Computed values

HSE06@PBE run on zincblende AlAs in F-43m, no. 216, (110) plane strained biaxially by -4.5%, remaining dimensions unchanged finished: calculated smallest direct gap = 3.264 eV; vs experiment: unstrained AlAs (F-43m): smallest direct gap 3.13 eV
AM05 run on strontium titanium manganese oxide Sr2TiMnO6 in P4/mmm, no. 123 (remark: not the ground state; doubtful) finished: average DOS within approximately ±0.2 eV of the Fermi level = 0.115 states/eV per atom, spin polarisation in the vicinity of the Fermi level = 97.80 %
PBE run on Mn-Co-Ni compound Mn3Co2Ni in P4/mmm, no. 123 finished: E_form = -0.03 eV atom⁻¹
PBE run on Ag6InSn in Pmm2 finished: mean atomic volume = 19.8 Å3/atom
r²SCAN+rVV10 run on Fe2Pt in R32, on the lattice of Ru2Pt finished: magnetic moment per atom = 2.09 μB per atom
PBEsol run on niobium vanadium carbide NbVC in P3m1, no. 156 (remark: doubtful: it includes the strain energy of another functional's geometry) finished: E_form = -0.48 eV atom⁻¹
revPBE run on scandium aluminum nitride Sc5AlN6 in P3m1, no. 156, in the In5AlN6 lattice finished: calculated VBM–CBM gap = 2.87 eV
PBE run on PbGeSiO6 in P2, no. 3 finished: calculated VBM–CBM gap = 1.46 eV
PBEsol run on W2TeO9 in Imma, no. 74, 44% unlike-species pairs, Imma ordering (remark: doubtful: it includes the strain energy of another functional's geometry) finished: E_form = -1.76 eV atom⁻¹
CHGNet 0.3.0 (machine-learned potential) run on BaCaOSe in P4/mmm, at 3 GPa finished: mean atomic volume = 24.2 Å3/atom
HSE06@PBE run on SnCSi2O8 in P3m1, no. 156, under 4.5 GPa finished: calculated VBM–CBM gap = 5.02 eV
PET-OMAD-S (machine-learned potential) run on lead bromide PbBr2 in P4_2/mnm, no. 136 (remark: without LO-TO splitting) finished: highest optical phonon frequency at Γ = 144 cm-1